Computed values

Within HISS, boron incorporated on the silicon sublattice paired with interstitial hydrogen (B_Si–H_i) in quartz (SiO2) in P3221 (total magnetic moment 1 μB for q = +1 and 0 μB for q = 0) (remark: one vibration describes it poorly; from an extrapolated curve; such values missed their lab check) is found to have a dimensionless Huang–Rhys coupling constant S for the defect relaxing in charge state +1 from its charge 0 geometry of 35.
Within r2SCAN, a vacancy of Hf in HfO2 in Pca21 (net spin 0 μB at charge 0 and 1 μB at charge -1) (remark: the same atoms are lower as another defect; a lower electronic state was found; one vibration describes it poorly; such values missed their lab check) is found to have a dimensionless Huang–Rhys coupling constant S for the defect relaxing in charge state 0 from its charge -1 geometry of 19, an effective phonon energy ħΩ in charge state 0, along the 0/-1 configuration coordinate of 70 meV, a dimensionless Huang–Rhys coupling constant S for the defect relaxing in charge state -1 from its charge 0 geometry of 120 and an effective phonon energy ħΩ in charge state -1, along the 0/-1 configuration coordinate of 31 meV.